First-principles data

CuAu-ordered Ga₂SbAs, H interstitial defect; DD-RSH-CAM; charge-state transition level (1-/1+) referenced to the VBM: 0.50 eV; charge-state transition level (1-/1+) under the CBM: 0.19 eV
NiTi₂B₂ in Cmmm, orthorhombic; r²SCAN with spin–orbit coupling; orbital magnetic moment of nickel with spins along [1 −0.04 0]: 0.023 μB; orbital magnetic moment of nickel with spins along [0.46 1 0]: 0.018 μB
NiUSi in Pnma, orthorhombic; DFT (r2SCAN); energy above the convex hull: 31 meV atom⁻¹; E_coh per atom: 5.48 eV atom⁻¹; N(EF): 0.67 per eV per atom; γ_band: 4.77 mJ/(mol K²); crystal density: 10.64 g/cm^3; ΔEf with SOC: -0.574 eV atom⁻¹
CuIrRhHf in Pmmm, orthorhombic, Mössbauer hyperfine parameters of 193Ir; DFT (r2SCAN); ΔEQ(Ir): -2.15 mm/s; Vzz(Ir): -12.8 ×10²¹ V/m²; EFG asymmetry parameter η at the Ir site: 0.73